## gas-phase dissociation MeN=CH2 → CH2NCH2 + H, parent molecule: N-methylmethanimine
CCSD(T)//ωB97X-D3(BJ) results
remark: not checked against measurements
energy required to break the bond at T = 0 K: 3.76 eV

## Mg and Ti co-doped wurtzite GaN (12.5% and 12.5% of cation sites, respectively), stress-free, one quasi-random Ga36Mg6Ti6N48 cell, lowest unconstrained path found for polarization reversal in 48 formula units
DFT-PBEsol results
remark: not checked against measurements
ΔEsw (switching barrier): 80.2 meV per formula unit